[transition-state theory on rev-vdW-DF2//r2SCAN+rVV10] a-WO3 surface (4.1 OH nm⁻²) representing the native oxide of tungsten, reaction O-H* + Mo(NMe2)4 → O-Mo(NMe2)3* + HNMe2 (Mo(NMe2)4 = tetrakis(dimethylamido)molybdenum), at a gas pressure of 10 Pa, in a 1.46 nm² simulation cell (remark: this method missed its lab check on sticking probabilities; a lower path may exist; one patch of a glass that a learned potential made): log10 of the reverse rate constant in s⁻¹ (250 °C) = 7.6, log10 of the reaction probability per collision (250 °C) = 0.0
[transition-state theory on r2SCAN+rVV10] bare Mo(110), reaction C6H17N2Si* → CH2* + C5H15N2Si* at a full inhibitor layer of bis(dimethylamino)dimethylsilane (bound by SiMe2(NMe2)2 → SiC6H17N2* + ½ H2; 2.0 per nm²), 1.54 nm² cell (remark: this method missed its lab check on layers' densities and losses; the products may lie far above their lowest places; with estimated vibrations): log10 of the reverse rate constant in s⁻¹ (250 °C) = 7.2
[transition-state theory on rev-vdW-DF2//r2SCAN+rVV10] bare WC(0001), W-terminated, reaction RuCp2 → C10H9Ru* + H* (by C-H scission; RuCp2 = bis(cyclopentadienyl)ruthenium), at a gas pressure of 10 Pa, in a 0.88 nm² simulation cell (remark: this method missed its lab check on sticking probabilities; a lower, reacted state exists; the saddle may be that of another motion): log10 of the reverse rate constant in s⁻¹ (250 °C) = -2.3, log10 of the reaction probability per collision (250 °C) = 0.0
[transition-state theory on r2SCAN+rVV10] bare TiN(100), reaction MoCl5 → MoCl4* + Cl* at a full inhibitor layer of benzoic acid (bound by PhCOOH → C7H5O2* + ½ H2; 5.6 per nm²), less one molecule per cell,, 1.78 nm² cell, gas at 10 Pa (remark: not checked against measurements; each molecule is taken to wait as the bound ion; from a constrained structure, not a true saddle; the top may be a constrained point on the way into the layer; with estimated vibrations): log10 of the reverse rate constant in s⁻¹ (400 °C) = -9.6, log10 of the reaction probability per collision (400 °C) = -14.6
[transition-state theory on optB88-vdW//r2SCAN+rVV10] Si0.5Ge0.5(100) with OH on each dimer's Si and H on its Ge, on alternate sides of the row, reaction MoF6 → MoF6* (in which the surface's Si-Ge bond parts), at a gas pressure of 10 Pa, in a 1.22 nm² simulation cell (remark: r2SCAN+rVV10 missed its lab check on sticking probabilities; a spin crossing wasn't calculated; its electronic state is in doubt; one random arrangement of the alloy; other bonds change too; the path was followed in a higher electronic state; with estimated vibrations): log10 of the reverse rate constant in s⁻¹ (250 °C) = -0.9
[transition-state theory on optB88-vdW//r2SCAN+rVV10] amorphous Si3N4 with 4.3 NH2 and 4.3 NH per nm², reaction NH2* + HexSH → C6H13S* + NH3 (HexSH = hexanethiol), 1.16 nm² cell, gas at 10 Pa (remark: r2SCAN+rVV10 missed its lab check on sticking probabilities; its edge-sharing tetrahedra may be unusually reactive; one patch of a glass that a learned potential made; the slab has a lower form): log10 of the reverse rate constant in s⁻¹ (250 °C) = 0.9
[transition-state theory on optB88-vdW//r2SCAN+rVV10] bare NiAl(110), reaction Ru(tmm)(CO)3 → C7H5O3Ru* + H* (by C-H scission; Ru(tmm)(CO)3 = tricarbonyl(trimethylenemethane)ruthenium), 0.92 nm² cell, gas at 10 Pa (remark: r2SCAN+rVV10 missed its lab check on sticking probabilities; a higher saddle may lie on the way; with estimated vibrations): log10 of the reverse rate constant in s⁻¹ (250 °C) = 7.5, log10 of the reaction probability per collision (250 °C) = -3.0
[transition-state theory on rev-vdW-DF2//r2SCAN+rVV10] clean c-TaN(100), distorted, reaction MoO2Cl2 → MoO2Cl* + Cl* at a full inhibitor layer of bis(dimethylamino)dimethylsilane (bound by SiMe2(NMe2)2 → SiC4H12N* + C2H6N*; 1.3 per nm²), less one molecule per cell,, at a gas pressure of 10 Pa, in a 1.54 nm² simulation cell (remark: not checked against measurements; its electronic state is in doubt; other bonds change too; the ideal slab's distortion is peculiar to this cell; with estimated vibrations): log10 of the reverse rate constant in s⁻¹ (400 °C) = 5.0
[transition-state theory on optB88-vdW//r2SCAN+rVV10] amorphous HfO2 with 6.7 OH per nm², reaction Hf(NEtMe)4 → HfC12H32N4(H)* (in which the surface's O-H bond parts, with what it took from the surface in brackets; Hf(NEtMe)4 = tetrakis(ethylmethylamido)hafnium) at a full inhibitor layer of ethanol (bound by EtOH + OH* → C2H5O* + H2O; 5.9 per nm²), less one molecule per cell,, 1.19 nm² cell, gas at 10 Pa (remark: not checked against measurements; a product has no bond to the surface, and might desorb; an unconfirmed saddle; one patch of a glass that a learned potential made; with estimated vibrations): log10 of the reverse rate constant in s⁻¹ (250 °C) = 12.7
[transition-state theory on r2SCAN+rVV10] W(110) surface covered by half a monolayer of oxygen on triply coordinated sites in a (2×1) pattern, reaction Hf(NMe2)4 → C8H23HfN4* + H* (by C-H scission, on the surface's metal atoms; Hf(NMe2)4 = tetrakis(dimethylamido)hafnium) at a full inhibitor layer of aniline (bound by aniline → C6H6N* + ½ H2; 3.5 per nm²), at a gas pressure of 10 Pa, in a 1.70 nm² simulation cell (remark: not checked against measurements; a product has no bond to the surface, and might desorb; with estimated vibrations): log10 of the reverse rate constant in s⁻¹ (250 °C) = 2.0
[transition-state theory on optB88-vdW//r2SCAN+rVV10] amorphous InGaZnO4 with 6.9 OH/nm², reaction O-H* + MoF6 → O-MoF5* + HF (with that O pulled off the surface in the product's settled form), at a gas pressure of 10 Pa, in a 1.16 nm² simulation cell (remark: r2SCAN+rVV10 missed its lab check on sticking probabilities; a lower, reacted state exists; one patch of a glass that a learned potential made; other bonds change too; the slab has a lower form; with estimated vibrations): log10 of the reverse rate constant in s⁻¹ (250 °C) = 7.4, log10 of the reaction probability per collision (250 °C) = 0.0
[transition-state theory on r2SCAN+rVV10] Si(100)-(2×1), with one OH and one H on each dimer, and every OH on the same side of the row, reaction O-H* + HfCp(NMe2)3 → O-Hf(C5H5)(NMe2)2* + HNMe2 (HfCp(NMe2)3 = (cyclopentadienyl)tris(dimethylamido)hafnium), 1.18 nm² cell, gas at 10 Pa (remark: this method missed its lab check on sticking probabilities): log10 of the reverse rate constant in s⁻¹ (250 °C) = 7.2, log10 of the reaction probability per collision (250 °C) = 0.0
[transition-state theory on r2SCAN+rVV10] clean (0001) facet of Ru, reaction RuO4 → RuO3* + O* at a full inhibitor layer of benzenethiol (bound by PhSH → C6H5S* + ½ H2; 1.9 per nm²), at a gas pressure of 10 Pa, in a 1.57 nm² simulation cell (remark: not checked against measurements; an unconfirmed saddle; the inhibitors move aside, over an unknown barrier; with estimated vibrations): log10 of the reverse rate constant in s⁻¹ (250 °C) = 5.1, log10 of the reaction probability per collision (250 °C) = 0.0
[transition-state theory on r2SCAN+rVV10] bare Cu(111), reaction Hf(NMe2)4 → C8H23HfN4* + H* (by C-H scission; Hf(NMe2)4 = tetrakis(dimethylamido)hafnium) at a full inhibitor layer of butanoic acid (bound by nPrCOOH → C4H7O2* + ½ H2; 6.1 per nm²), less one molecule per cell,, 1.48 nm² cell, gas at 10 Pa (remark: not checked against measurements; a product has no bond to the surface, and might desorb; an unconfirmed saddle; the inhibitors move aside, over an unknown barrier; with estimated vibrations): log10 of the reverse rate constant in s⁻¹ (250 °C) = 2.7
[transition-state theory on optB88-vdW//r2SCAN+rVV10] bare Ir(111), reaction HfCp(NMe2)3 → C11H22HfN3* + H* (by C-H scission; HfCp(NMe2)3 = (cyclopentadienyl)tris(dimethylamido)hafnium), 1.02 nm² cell, gas at 10 Pa (remark: r2SCAN+rVV10 missed its lab check on sticking probabilities; crowded by its periodic images): log10 of the reverse rate constant in s⁻¹ (250 °C) = 5.3, log10 of the reaction probability per collision (250 °C) = 0.0
[transition-state theory on optB88-vdW//r2SCAN+rVV10] bare C54-TiSi2(001), reaction C5H4N* + H2O → pyridine + OH* at a full inhibitor layer of pyridine (bound by pyridine → C5H4N* + H*; 3.8 per nm²), 1.57 nm² cell, gas at 10 Pa (remark: r2SCAN+rVV10 missed its lab check on layers' densities and losses; other bonds change too; the slab has a lower form): log10 of the reverse rate constant in s⁻¹ (250 °C) = -6.0, Arrhenius activation energy of desorption of the gaseous product (250 °C) = 1.49 eV, log10 of the rate constant of desorption of the gaseous product in s⁻¹ (250 °C) = 2.7
[transition-state theory on r2SCAN+rVV10] monoclinic ZrO2(-111), hydroxylated (4.5 bridging OH per nm²), reaction O-H* + Mo(cht)(CO)3 → O-Mo(CO)3(cht·H)* (Mo(cht)(CO)3 = tricarbonyl(cycloheptatriene)molybdenum), at a gas pressure of 10 Pa, in a 1.33 nm² simulation cell (remark: this method missed its lab check on sticking probabilities; a lower, reacted state exists): log10 of the reverse rate constant in s⁻¹ (250 °C) = 10.8
[transition-state theory on r2SCAN+rVV10] Cu2O(100) with 5.6 bridging OH per nm² (a model of copper's native oxide), carrying the product of O-H* + CoCp2 → O-Co(C5H5)* + CpH, reaction Co(C5H5)* + H2 → CoH* + CpH, at a gas pressure of 10 Pa, in a 1.43 nm² simulation cell (remark: not checked against measurements; a spin crossing wasn't calculated; the precursor's own reaction is doubtful): log10 of the reverse rate constant in s⁻¹ (250 °C) = 10.0, log10 of the reaction probability per collision (250 °C) = -14.3
[transition-state theory on HSE06-D3(BJ)//r2SCAN+rVV10] amorphous SiO2 with 4.1 OH per nm², reaction O-H* + NiCp2 → O-Ni(C5H5)* + CpH (NiCp2 = bis(cyclopentadienyl)nickel), 1.45 nm² cell, gas at 10 Pa (remark: r2SCAN+rVV10 missed its lab check on sticking probabilities; one patch of a glass that a learned potential made; the reference surface relaxed to a lower form; the slab has a lower form): log10 of the reverse rate constant in s⁻¹ (250 °C) = 8.3, log10 of the reaction probability per collision (250 °C) = -5.1
[transition-state theory on r2SCAN+rVV10] amorphous Al2O3 with 7.2 OH/nm², reaction O-H* + AsH3 → O-AsH2* + H2 (with that O pulled off the surface in the product's settled form, so that the unit has no bond to the surface), at a gas pressure of 10 Pa, in a 1.11 nm² simulation cell (remark: this method missed its lab check on sticking probabilities; a lower path may exist; a product has no bond to the surface, and might desorb; includes a surface proton's move; one patch of a glass that a learned potential made; the slab has a lower form): log10 of the reverse rate constant in s⁻¹ (250 °C) = -0.1
[transition-state theory on HSE06-D3(BJ)//r2SCAN+rVV10] OH-terminated hexagonal La2O3(0001) at a coverage of 10.0 OH nm⁻², reaction [C6H6N]* + MoO2Cl2 → Cl* + [C6H6N]MoO2Cl at a full inhibitor layer of aniline (bound by aniline + OH* → C6H6N* + H2O; 3.3 per nm²), at a gas pressure of 10 Pa, in a 1.20 nm² simulation cell (remark: not checked against measurements; from a constrained structure, not a true saddle; other bonds change too; the constraint may raise the top; the slab has a lower form; the surface has many forms, and lower ones may exist; with estimated vibrations): log10 of the reverse rate constant in s⁻¹ (400 °C) = 2.5
[transition-state theory on rev-vdW-DF2//r2SCAN+rVV10] amorphous MoO3 with 4.1 OH per nm² (a model of molybdenum's native oxide), reaction O-H* + MoO2Cl2 → O-MoO2Cl* + HCl at a full inhibitor layer of pyridine (bound by pyridine → C5H4N* + H*; 2.0 per nm²), less one molecule per cell,, 1.46 nm² cell, gas at 10 Pa (remark: not checked against measurements; a lower path may exist; a structure isn't fully relaxed; from a constrained structure, not a true saddle; one patch of a glass that a learned potential made; the constraint may raise the top; with estimated vibrations): log10 of the reverse rate constant in s⁻¹ (400 °C) = 4.3
[transition-state theory on optB88-vdW//r2SCAN+rVV10] clean (0001) facet of Co, reaction C5H14NSi* → CH3* + C4H11NSi* at a full inhibitor layer of (dimethylamino)trimethylsilane (bound by SiMe3(NMe2) → SiC5H14N* + ½ H2; 2.0 per nm²), 1.47 nm² supercell (remark: r2SCAN+rVV10 missed its lab check on layers' densities and losses; the products may lie far above their lowest places; with estimated vibrations): log10 of the reverse rate constant in s⁻¹ (250 °C) = 5.9
[transition-state theory on rev-vdW-DF2//r2SCAN+rVV10] amorphous TiO2 with 4.1 OH per nm² after RuCp2 chemisorption by O-H* + RuCp2 → O-Ru(C5H5)* + CpH, reaction Ru(C5H5)* + H2 → RuH(C5H5)* + H* (with that H on an atom that held the fragment), at a gas pressure of 10 Pa, in a 1.46 nm² simulation cell (remark: not checked against measurements; a lower path may exist; one patch of a glass that a learned potential made; the path runs on past a lower product): log10 of the reverse rate constant in s⁻¹ (250 °C) = 10.1